Compound; Symmetry; Method; Volume [Å³/atom]
trigonal FeCo8Ni3; P-31m, #162; r²SCAN; 11